Calculated properties

amorphous InGaZnO4 of low density (4.75 g/cm³), Ga atom (neighbours O at 1.81, 1.85 and 1.87 Å; H at 1.60 Å; nearest metal Zn at 2.84 Å; 1.6 Å from the defect) at an O vacancy holding one H (charge -1; as H on metal; the missing O was bonded to 2 In and 1 Ga; nearest metals Ga at 1.8 Å, In at 2.2 Å, Zn at 2.7 Å, Ga at 3.0 Å and In at 3.2 Å); HSE06 on r2SCAN geometries (remark: such values missed their lab check; a learned potential made the glass; it may ionize in a larger cell; metals trap two of the electrons, and in HSE06 such forms are almost never as stable as charge +1); C_Q(⁷¹Ga) -12.4 MHz; quadrupolar asymmetry parameter ηQ 0.75